According to GGA-PBEsol, monoclinic CrBiMoSb₃ [#6] (-1.2% uniaxial strain parallel to [100]) has an average DOS within approximately ±0.2 eV of the Fermi level of 0.821 states/eV per atom, a spin polarization near E_F of -19.13 %, a largest local magnetic moment (spin contribution) of 2.574 μ_B, a strain energy E_s of 0.968 meV/atom and a σ (uniaxial, tension positive) of -1.121 GPa.
At the mBJ level, tetragonal ScInN₂ [#123] (remark: doubtful) shows a m_h* (harmonic average over directions) of 0.583 m₀.
According to MACE-MPA-0 (machine-learned potential), HGaO2 [P213] has a total-energy difference E − E_Pmn21 of 99.23 meV/atom.
At the rev-vdW-DF2 level, rhombohedral PbTiCl₆ [#146] ((0001) biaxial strain, ε = +1%) shows a mean atomic volume of 27.9 A^3/atom.